Simulation summary

An O-on-C substitution ($\mathrm{O_{C}}$) in 3C-silicon carbide (space group F$\bar{4}$3m) (charge +2, no free-carrier scattering, 1e20 defects/cm³) was studied in r²SCAN + T-matrix and Boltzmann transport (remark: this method missed its lab check on dopants that give free carriers; the defect's scattering is probably a little low), where its average inverse relaxation time for phonon-defect scattering at 2 THz equals 0.17 ns⁻¹, its average inverse relaxation time for phonon-defect scattering at 3 THz equals 1.1 ns⁻¹, its average inverse relaxation time for phonon-defect scattering at 4 THz equals 6.2 ns⁻¹, its average inverse relaxation time for phonon-defect scattering at 6 THz equals 270 ns⁻¹, its average inverse relaxation time for phonon-defect scattering at 8 THz equals 49 ns⁻¹ and its average inverse relaxation time for phonon-defect scattering at 12 THz equals 60 ns⁻¹.